The (10-10) surface of Ti3Nb3Bi2 (R32) (6.5 Å film) was studied in PBEsol, where its surface energy equals 1.73 J/m². The (100) face of Pd<sub>2</sub>PtCo<sub>3</sub>O<sub>6</sub> (C2/m) (film thickness 4.9 Å) was studied in r²SCAN, where its density of states within about 0.2 eV of the Fermi level equals 0.946 states/eV per atom. Within PBE, the V<sub>Fe</sub><sup>×</sup> defect in FeCr<sub>2</sub>O<sub>4</sub> (iron chromite) (Fd-3m) (supercell of 28 atoms) (remark: doubtful) is found to have a density of states within about 0.4 eV of the Fermi level of 0.380 states/eV per atom and a spin polarisation near the Fermi level of 99.86 %. A nanosheet of Hf<sub>2</sub>TiS<sub>6</sub> (C2/m) (2 layers thick) was studied in HSE06, where its calculated smallest direct gap equals 1.470 eV.